First-principles data

1T-HfSe2 (P-3m1), -3% biaxial strain in the (0001) plane, other dimensions held by LDA -> frequency of the lowest Γ-point optical mode (negative values denote imaginary frequencies) 115.7 cm^-1
AgCsO (Cmcm, orthorhombic) by PBEsol -> hole effective mass (harmonic mean over directions) 0.649 mₑ, G_Hill 4.25 GPa, E_Hill 11.98 GPa, Poisson's ratio (Hill) 0.410, polycrystalline longitudinal sound velocity 2.394 km/s